Calculated properties

When B2 HfOs (partner: sapphire(0001), face: (1 1 0)) is calculated with r2SCAN, the r2SCAN-calculated adhesion work of the interface with (0001) sapphire is 1.50 J/m2.